DFT results

| Formula | Method | Remark | Zn_Cu–V_Cu pair migration barrier along [1-20] [eV] | Migration energy of the Zn interstitial or interstitialcy along [001] [eV] |
|---|---|---|---|---|
| diffusion of Zn along the fcc Cu Σ5 (210)[001] symmetric tilt GB | RPBE | the same calculation in r2SCAN missed its lab check | 0.47 | 0.57 |